Simulation summary

When gaseous Zn(Me-amd)2 (name: bis(N,N'-dimethylacetamidinato)zinc) is calculated with binary-encounter-Bethe (BEB) theory on Hartree-Fock orbitals with an ωB97M-V threshold (remark: not checked against measurements), the total ionization cross section at an incident electron energy of 50 eV is 29.0 Å², the total ionization cross section at an incident electron energy of 70 eV is 31.2 Å², the total ionization cross section at an incident electron energy of 100 eV is 30.8 Å², the total ionization cross section at an incident electron energy of 200 eV is 25.1 Å², the total ionization cross section at an incident electron energy of 500 eV is 15.2 Å² and the total ionization cross section at an incident electron energy of 1000 eV is 9.38 Å².
When the Si-terminated NiSi$_2$(111) surface with one Si atom at 1.4 Å depth replaced by O (optimized geometry has O off its nominal site) is calculated with rev-vdW-DF2 (remark: this method missed its lab check on pure metals; metastable, as the impurity lies lower away from the site), the E$_{sub}$ (O from H$_2$O(g) − H$_2$(g), Si to Si(s)) is 1.66 eV and the segregation energy relative to the equivalent site 4.6 Å below the surface (negative if this site is favored) is 0.12 eV.
We ran scalar-relativistic LDA on an isolated neutral Cr–Br atom pair (lowest-energy electronic solution found, vs. two non-interacting atoms) (remark: not checked against measurements) and found that its interaction energy ΔE$_{int}$ at 1.2 Å is 44.89 eV, its interaction energy ΔE$_{int}$ at 1.3 Å is 27.86 eV, its interaction energy ΔE$_{int}$ at 1.4 Å is 16.84 eV, its interaction energy ΔE$_{int}$ at 1.5 Å is 9.436 eV, its interaction energy ΔE$_{int}$ at 1.6 Å is 4.424 eV and its interaction energy ΔE$_{int}$ at 1.8 Å is -1.085 eV.
When the band of the bend of NH bonded to two Si (the 2nd highest in wavenumber of 3 such; 3 modes per cell) on a-Si$_3$N$_4$ with NH$_2$ and NH surface densities of 4.3 and 4.3 nm⁻² (1.2 nm² per periodic cell) is calculated with r²SCAN+rVV10 (remark: not checked against measurements; one small patch, and a learned potential made the glass), the I$_{IR}$ per cell (E ⊥ surface) is 26 km/mol.